DFT results

compound, case, theory, remark, log10 k_ads→TS (k in s⁻¹) at 100 °C, log10 k_ads→TS (k in s⁻¹) at 200 °C, log10 k_ads→TS (k in s⁻¹) at 300 °C, log10 k_ads→TS (k in s⁻¹) at 400 °C
"OH-terminated α-cristobalite SiO2(101), 4.9 single SiOH/nm²", "reaction O-VOCl2* + H2O + H2O → O-VOCl(OH)* + HCl + H2O (co-reactant's ligand exchange; following O-H* + VOCl3 → O-VOCl2* + HCl; the grafted V is bonded to one O of the surface), surface cell area 1.63 nm²", transition-state theory on rev-vdW-DF2//r2SCAN+rVV10, r2SCAN+rVV10 missed its lab check on barriers; the products lie above the transition state, 7.1, 8.4, 9.2, 9.8